Computed values

When V2Sb2O7 in P2_1/c, monoclinic is calculated with r2SCAN+U (remark: the magnetic order is undecided), the magnetization M is 0.0 μB per atom. We ran r²SCAN on Nb16Ta28CsSb8 in P4/mmm, tetragonal and found that its magnetization M is 0.0 μB per atom. When GaAgSi3H2Br2Cl in P-1, triclinic is calculated with r²SCAN, the magnetization M is 0.0 μB per atom. We ran r²SCAN on Ta2ReFeAl2 in Cmcm (remark: the magnetic order is undecided) and found that its magnetization M is 0.3 μB per atom. We ran r²SCAN on Au5Os4Re5Hf12 in Cmmm, orthorhombic and found that its magnetization M is 0.0 μB per atom. When MnAs2F12 in R-3, rhombohedral is calculated with r2SCAN+U+rVV10, the magnetization M is 0.0 μB per atom. We ran r2SCAN+rVV10 on ordered AcTe0.5Se0.5 in I4_1/amd, tetragonal and found that its magnetization M is 0.0 μB per atom. We ran r2SCAN+rVV10 on GaHg2NaTe4 in I-42m, tetragonal and found that its magnetization M is 0.0 μB per atom.